Calculated properties

| Compound | Space group | System | Functional | Remark | Result |
|---|---|---|---|---|---|
| Au3Ni8Sc | R3m, rhombohedral | neutral Sc_Au (next to 3 Au, 12 Ni and 1 Sc), simulation box of 36 atoms | HSE06 | doubtful: the average over energy may be far from the value at the Fermi level itself, and can even change the other way | density of states within about 0.4 eV of the Fermi energy 0.586 states/eV per atom |
| Zr4Hf3N7 | C2/m, monoclinic | neutral V_Hf (site 1 of 2), simulation box of 42 atoms | r²SCAN | - | density of states within about 0.4 eV of the Fermi energy 0.282 states/eV per atom |
| In3Ti4 | P63/m, hexagonal | - | HSE06 | - | density of states within about 0.4 eV of the Fermi energy 0.597 states/eV per atom |
| Ta2CN | P-6m2, hexagonal | - | r2SCAN+rVV10+SOC | - | density of states within about 0.4 eV of the Fermi energy 0.478 states/eV per atom |
| ScHf2ZrN4 | P2/m | - | HSE06 | - | density of states within about 0.4 eV of the Fermi energy 0.241 states/eV per atom |
| NiSr2Si3 | Pmm2, orthorhombic | Cu_Ni, substituted fraction x = 1/4 | HSE06 | - | density of states within about 0.4 eV of the Fermi energy 0.245 states/eV per atom |
| AlB2-type zirconium diboride | P6/mmm, hexagonal | Mg_Zr, substituted fraction x = 1/8 | MS0 | - | density of states within about 0.4 eV of the Fermi energy 0.131 states/eV per atom |
| Co4WNb | F-43m, cubic | - | HISS | - | density of states within about 0.4 eV of the Fermi energy 0.444 states/eV per atom; spin polarisation of the electronic states near the Fermi level 25.26 %; maximum local spin moment 1.994 μ_B |